Computed values

crystal, symmetry, method, calculated minimum vertical gap between the valence and conduction bands [eV], calculated band gap with SOC [eV]
Cu2HgGeTe3S, Cm, HSE, 0.45, 0.24